Calculated properties

a mean-field microkinetic model on rev-vdW-DF2 (worse than guessing on published processes) gives thermal ALD of NiSi on Ni/Si-terminated NiSi(010) (axes b < a < c) from Ni(Me-amd)2, then SiCl4, then H2 (doses: 10 Pa for 2 s then 100 Pa for 10 s then 100 Pa for 10 s, with 5 s purges, Me-amd: N,N'-dimethylacetamidinate) (remark: this model missed its lab check; growth from the precursor alone may be false; the precursor already loosens a ligand as it lands; the model has no sink for the precursor's carbon, so any that stays limits growth; saturation is unsure, as dense layers rebuild the surface; no growth of NiSi, with solid Si3N4 favoured; that may be false, as this functional puts deposition too far uphill) a net areal density of Ni atoms added per cycle at 100 °C of 0.0074 atoms/nm² and a net areal density of Si atoms added per cycle at 100 °C of 0.00 atoms/nm².